Simulation summary

r2SCAN+D3(BJ) run on monoclinic GaAlP2 in #5, neutral P-on-Ga antisite defect (P_Ga) (site 1 of 4), vs. pure elements, 32 atoms/cell finished: formation energy = 3.06 eV
PET-OMAD-S (machine-learned potential) run on monoclinic GeSi4C5 in #5, neutral interstitial Li (Li_i), vs. pure elements, 40 atoms/cell finished: formation energy = 1.61 eV
GAM run on monoclinic Sr2RuFeO6 in #12, neutral Ru monovacancy (V_Ru), vs. pure elements, 40 atoms/cell (remark: doubtful: it includes the strain energy of another functional's geometry) finished: formation energy = 4.25 eV
HSE06 run on tetragonal ScAlGe in #129, neutral native Sc interstitial (Sc_i), vs. pure elements, 24 atoms/cell (remark: doubtful: it includes the strain energy of another functional's geometry) finished: formation energy = 4.96 eV
HSE06 run on monoclinic In4Ga2As5Sb in #3, neutral As monovacancy (V_As) (site 2 of 3), vs. pure elements, 24 atoms/cell (remark: doubtful: it includes the strain energy of another functional's geometry) finished: formation energy = 3.00 eV
PBEsol+D3 run on monoclinic SnGeSi2O8 in #3, neutral Si monovacancy (V_Si) (site 1 of 2), vs. pure elements, 24 atoms/cell (remark: doubtful: it includes the strain energy of another functional's geometry) finished: formation energy = 14.24 eV
PBEsol run on tetragonal Sc2VInN in #123, neutral In monovacancy (v_In), vs. pure elements, 30 atoms/cell finished: formation energy = 3.04 eV
PBEsol run on cubic MnRuNiAl in #216, neutral Ni-on-Mn antisite defect (Ni_Mn), vs. pure elements, 32 atoms/cell finished: formation energy = 0.37 eV
BEEF-vdW run on monoclinic GaI2 in #5, neutral I monovacancy (V_I) (site 2 of 2), iodine-rich, 48 atoms/cell (remark: doubtful: it includes the strain energy of another functional's geometry) finished: formation energy = 1.96 eV
HSE06+D3(BJ) run on trigonal HfI3 in #162, neutral Hf monovacancy (V_Hf), iodine-rich, 24 atoms/cell (remark: doubtful: it includes the strain energy of another functional's geometry) finished: formation energy = -4.81 eV
r2SCAN+D4 run on rhombohedral KTe3O6F in #148, neutral K monovacancy (V_K), vs. pure elements, 44 atoms/cell (remark: doubtful: it includes the strain energy of another functional's geometry) finished: formation energy = 5.41 eV
r2SCAN run on MgAg2TiSe4 in I-4, neutral Ti-on-Mg antisite, 32-atom cell, from the pure elements finished: formation energy = 1.07 eV
PBEsol run on SnGe7 in Pm, neutral Ge vacancy (site 9 of 14), 32-atom cell, Ge-rich (remark: doubtful: a label or description may not fit the structure that was computed) finished: formation energy = 1.37 eV
r2SCAN run on orthorhombic Ga7PAs2Sb4 in #44, neutral Sb monovacancy (V_Sb) (site 4 of 4), vs. pure elements, 28 atoms/cell finished: formation energy = 2.86 eV
PET-MAD-S 1.6 (machine-learned potential) run on orthorhombic Ti2SiGe3 in #21, neutral Ge-on-Si antisite defect (Ge_Si), vs. pure elements, 36 atoms/cell finished: formation energy = 0.11 eV
vdW-DF-C09 run on orthorhombic NbCoAl in #38, neutral Co monovacancy (V_Co) (site 1 of 3), vs. pure elements, 36 atoms/cell (remark: doubtful: it includes the strain energy of another functional's geometry) finished: formation energy = 2.53 eV
optB88-vdW run on triclinic Ta2W2Se5Te3 in #1, neutral W monovacancy (V_W) (next to 3 Se and 3 Te), vs. pure elements, 24 atoms/cell (remark: doubtful: it includes the strain energy of another functional's geometry) finished: formation energy = 1.29 eV
PET-OMat-S (machine-learned potential) run on In7GaSe8, neutral Se monovacancy (V_Se) (site 1 of 4) in a sheet, vs. pure elements, 32 atoms/cell finished: formation energy = 2.42 eV
PBEsol run on trigonal MgAu2ZnAl in #156, neutral Al-on-Mg antisite defect (Al_Mg), vs. pure elements, 30 atoms/cell finished: formation energy = 0.35 eV
r2SCAN+rVV10 run on orthorhombic Hf3Co2Ni2Si5 in #25, neutral interstitial H (H_i), vs. pure elements, 24 atoms/cell (remark: doubtful: it includes the strain energy of another functional's geometry) finished: formation energy = 0.13 eV
PBEsol run on cubic Cu3PS4 in #215, neutral P monovacancy (V_P), vs. pure elements, 32 atoms/cell finished: formation energy = 2.53 eV
PBEsol run on cubic VMo in #227, neutral Mo monovacancy (v_Mo), vanadium-rich, 32 atoms/cell finished: formation energy = 3.64 eV
rVV10 run on Bi2Sb2S3 in R-3m, neutral Bi-on-Sb antisite, 28-atom cell, from the pure elements finished: formation energy = 0.04 eV
r2SCAN run on monoclinic WMo9Ge6 in #5, neutral interstitial N (N_i), vs. pure elements, 32 atoms/cell finished: formation energy = 1.51 eV
HSE06 run on In4Al4P3As5 in Cm, neutral P-on-As antisite (site 2 of 5), 32-atom cell, from the pure elements (remark: doubtful: it includes the strain energy of another functional's geometry) finished: formation energy = -0.01 eV
SevenNet-0+D3(BJ) (machine-learned potential) run on tetragonal InAl2BN4 in #111, neutral N monovacancy (V_N), vs. pure elements, 32 atoms/cell finished: formation energy = 1.97 eV
optB86b-vdW run on trigonal GaAl3AsSb3 in #156, neutral Sb-on-As antisite defect (Sb_As), vs. pure elements, 32 atoms/cell (remark: doubtful: it includes the strain energy of another functional's geometry) finished: formation energy = 0.31 eV
HSE06 run on In3Ga2As3Sb2 in I-4m2, neutral Ga vacancy, 30-atom cell, from the pure elements (remark: doubtful: it includes the strain energy of another functional's geometry) finished: formation energy = 3.35 eV
HSE06 run on orthorhombic Y5Ni2As in #69, neutral As monovacancy (V_As), vs. pure elements, 32 atoms/cell (remark: doubtful: it includes the strain energy of another functional's geometry) finished: formation energy = 3.93 eV
PBEsol run on monoclinic CoAgCu in #12, neutral Co monovacancy (V_Co), vs. pure elements, 36 atoms/cell finished: formation energy = 1.02 eV
PBEsol run on tetragonal LiNi2P2 in #139, neutral Ni monovacancy (V_Ni), vs. pure elements, 25 atoms/cell finished: formation energy = 1.42 eV
r2SCAN run on monoclinic CsNaHgTe2 in #12, neutral Na monovacancy (V_Na), vs. pure elements, 30 atoms/cell finished: formation energy = 2.81 eV